DFT results

Sn4GeSi7 (space group Pm), -2% biaxial strain in the (001) plane; GFN1-xTB (tight binding); energy relative to the unstrained cell: 9.325 meV/atom; mean in-plane stress, positive in tension: -3.024 GPa
ordered CsI₀.₅Br₀.₅ (space group Fm-3m), -0.8% biaxial strain in the (001) plane; SevenNet-0 (machine-learned potential); volume: 46.8 Å³/atom
WMoS4, sheet, +1.5% uniaxial strain along a shortest lattice vector, other dimensions held; GFN1-xTB (tight binding); theoretical band gap: 1.53 eV
Cd₆Se₅Te (space group R3); bond-order (force field); bulk modulus: 43 GPa
CeTi₂Sn₂Sb (space group P4mm); r2SCAN; magnetic moment: 0.55 μB/atom
LaY₃N₄ (space group Cmmm); PBEsol; volume: 15.3 Å³/atom
InB₃N₄ (space group P-43m); r2SCAN+D4; Poisson's ratio (Hill average): 0.275; Vickers hardness (empirical estimate): 22.65 GPa; longitudinal speed of sound in a polycrystal: 9.582 km/s; transverse speed of sound in a polycrystal: 5.339 km/s; elastic Debye temperature: 884.2 K
InBP2 (space group R3m), +3% biaxial strain in the (10-10) plane; PET-OMat-S (machine-learned potential); energy relative to the unstrained cell: 16.97 meV/atom; mean in-plane stress, positive in tension: 4.812 GPa
Co₄Ni₃Cu (space group Pmmm), at 6 GPa; LDA; density of states within about 0.2 eV of the Fermi level: 1.237 states/eV per atom; spin polarisation near the Fermi level: -68.26 %; largest spin moment on one atom: 1.520 μB
K₂PbBrF₆ (space group Fm-3m); PET-MAD-S 1.6 (machine-learned potential); lowest optical phonon at the zone centre (negative if imaginary): -108.2 cm⁻¹
Co₂NiSi₆ (space group I4/mmm), +1.2% biaxial strain in the (001) plane; PBE; lowest optical phonon at the zone centre (negative if imaginary): 137.2 cm⁻¹
AuCdSb (space group F-43m); PBEsol; density: 10.20 g/cm³; mean distance to the nearest neighbour: 2.836 Å; lattice constant a: 6.549 Å; mean distance from the Au site to its 8 nearest neighbours: 2.836 Å [experiment: a = 6.253 Å (cubic)]